Calculated properties

intermetallic CaCuGa [Pnma, No. 62] by r2SCAN+rVV10 → density 5.03 g/cm³, energy above competing phases -3 meV/atom, cohesive energy 3.51 eV/atom, states at Fermi level 0.40 per eV per atom